DFT results

NbBiO5 [P4/n, no. 85] | PBEsol (remark: without LO-TO splitting) | highest zone-center phonon: 767 cm⁻¹